Simulation summary

r2SCAN+U gives monoclinic OTi (C2/m) a computed E_g of 0.08 eV.
r2SCAN+U gives Fe5F14 (Cmmm) a computed E_g of 1.69 eV.
DFT-PBE gives NiP4Si3 (Pmn21) a computed E_g of 0.27 eV.
DFT-r2SCAN gives Na2BrCl3 (C2/m) a computed E_g of 2.52 eV.
r2SCAN+rVV10 gives CaGaNi2O6 (C2/m) a computed E_g of 0.00 eV.
DFT-HSE06 predicts that Br4CuLi (P-1) has a computed E_g of 0.08 eV.
DFT-HSE06 predicts that beta-AuSe (C2/m) has a computed E_g of 0.14 eV. In experiments on it, the band gap is 0.7 eV (β, bulk).
HSE06+D3 predicts that Bi2O3 (P31c) has a computed E_g of 2.64 eV. In the lab, Bi2O3 (phase not stated) shows a band gap of 2.8 eV (n-type electrode).
DFT-PBE predicts that BiO4Pd2 (I41/a) has a computed E_g of 0.00 eV.
DFT-HSE06 gives BF3O3Sc2 (R32) a computed E_g of 7.05 eV.
G0W0 with spin-orbit coupling gives BaZnS2 (P3121) a computed E_g of 4.33 eV.
DFT-PBE predicts that BeCl4Mg (I-4) has a computed E_g of 5.64 eV.